First-principles data

| Formula | Space group | Case | Functional | Remark | Result |
|---|---|---|---|---|---|
| tetragonal In12AgMg3 | P4/mmm | - | PET-MAD-S 1.6 (machine-learned potential) | - | formation enthalpy -0.05 eV per atom |
| InGa3P3As | Cm | Si substituting for P (site 2 of 4), 1 in 12 | r2SCAN | doubtful | substitution energy 1.89 eV |